We ran rev-vdW-DF2 on the reaction Al(CH3CH(CH2)CH3)(EtCp)* → Al(CH3CH(CH2)CH3)* + (EtCp)* on Al/Ir-terminated IrAl(110) (remark: this method missed its lab check) and found that its transition-state energy relative to the adsorbed reactant is 0.27 eV.
When a Ga atom (bonded to 4 O; 3.48 Å from the defect) at an O vacancy holding one H (charge -1; as H on metal; the missing O was bonded to 1 Ga and 2 Zn; nearest metals Zn at 2.0 Å, Zn at 2.0 Å, Ga at 2.1 Å, In at 2.6 Å and Ga at 3.3 Å) in amorphous multicomponent oxide with In, Ga and Zn cations in a mole ratio of 5:1:3 is calculated with r2SCAN meta-GGA (remark: such values missed their lab check; a learned potential made the glass; metals trap two of the electrons, and in HSE06 such forms are almost never as stable as charge +1), the ⁷¹Ga QCC (C_Q) is 17.2 MHz and the electric field gradient asymmetry parameter is 0.47.
When 1/2[110](001) slip in Ir in Fm-3m is calculated with PBEsol on r2SCAN geometries (remark: not checked against measurements), the γ_usf with in-plane atomic positions held fixed and relaxation along the plane normal is 1249 mJ/m².
When a surface Ge atom (bonded to 3 Ge, and to In of the adsorbate; 0.3 Å below the adsorbate-free surface's top heavy atom) beside reacted InMe3 (split into C2H6In (on Ge) and CH3 (on Ge)) on p(2×2) asymmetric-dimer reconstruction of clean Ge(100) (coverage 0.78 per nm²) is calculated with r2SCAN on r2SCAN+rVV10 geometries (remark: other products may be lower), the atoms-in-molecules (AIM) charge on Ge in the ground state is -0.15 e and the Bader charge on Ge in the core-hole state, including the charge of the hole is -0.46 e.
When Ti at the Y position (Ti_Y) in rhombohedral YOF in R-3m is calculated with r2SCAN meta-GGA (remark: the spin is unsure), the unpaired electron count at charge +1 is 0.0, the unpaired electron count at charge 0 is 1, the unpaired electron count at charge -1 is 2, the μ_Ti in the PAW sphere at defect charge state q = 0 is 0.91 μ_B and the μ_Ti in the PAW sphere at defect charge state q = -1 is 1.68 μ_B.
We ran LAK on r2SCAN geometries on an O atom (bonded to 2 In and 2 Ga; 2.76 Å from the defect) at interstitial H (charge -1; as H on metal; nearest metals In at 1.9 Å, In at 1.9 Å, Ga at 2.7 Å, Ga at 2.8 Å and Ga at 3.3 Å) in amorphous In-Ga oxide (In:Ga = 1:2) (remark: such values missed their lab check; a learned potential made the glass; usually not the lowest form at this charge) and found that its ¹⁷O quadrupolar coupling constant C_Q is 3.40 MHz.
When the gas-phase formation of Ru(SiH3)Cl3 and HCl from RuCl4 and SiH4 by silylation is calculated with PBE0-D3(BJ)//ωB97X-D3(BJ) (remark: not checked against measurements; a ground state's spin is unsure; a species has a lower, rearranged form), the molar reaction enthalpy ΔrH at T = 298 K is -50.4 kJ mol⁻¹.
When a C atom (bonded to 2 O and C, and to Si of the surface) of intact adsorbed EtCOOH on p(2×2) asymmetric-dimer reconstruction of clean Si(100) (coverage 0.85 per nm²) is calculated with r2SCAN ΔSCF on r2SCAN+rVV10 geometries, the C 1s BE (vs. E_vac of the adsorbate-free surface, one-point calibration to experiment) is 291.61 eV.
We ran HSE06 on r2SCAN geometries on an O atom (bonded to 1 In and 3 Zn; 3.75 Å from the defect) at interstitial H (charge -1; as a hydroxyl; nearest metals Zn at 2.3 Å, Zn at 2.3 Å, Zn at 2.6 Å, Zn at 2.7 Å and Zn at 2.9 Å) in amorphous In-Zn-O with In:Zn = 1:5 (remark: such values missed their lab check; a learned potential made the glass; it may ionize in a larger cell; metals trap two of the electrons, and in HSE06 such forms are almost never as stable as charge +1) and found that its ¹⁷O quadrupolar coupling constant C_Q is -2.08 MHz.
When the loss of one Cl atom from adsorbed AlH3Cl to the Ru(0001) surface, leaving AlH3* and Cl* is calculated with rev-vdW-DF2 (remark: DFT didn't follow the whole path), the Al–Cl distance in the transition state, breaking bond is 2.46 Å, the ν‡ (magnitude of the imaginary frequency, fixed slab) is 81 cm^-1, the net Bader charge of the adsorbate at the transition state is 0.06 e and the ΔZPE‡ (forward) is -0.03 eV.
We ran rev-vdW-DF2 on an adlayer of atomic Ti on Si/Ti-terminated C54-TiSi2(131) (axes a < b < c) (1.11 nm² cell) and found that its work function for an areal density of 0.9 adsorbates per nm² is 3.99 eV and its Bader net charge per adsorbed species (mean) at 0.9/nm² is 0.92 e.
We ran r2SCAN ΔSCF on HSE06 geometries on an O atom (bonded to 2 Si at 1.62 to 1.70 Å with an angle of 165°; 1.7 Å from the defect's centre; 0.1 Å into the Si from the interface) at a Si dangling bond (backed by two Si and one O) (charge -1; 0.3 Å into the Si from the interface) in a stack of HfO2/Si(001) (remark: atoms' shifts narrowly missed their lab check; one small model of the interface; includes this model's interface dipole) and found that its ΔBE(O 1s) vs. the interior mean of defect-free amorphous HfO2 is -0.15 eV.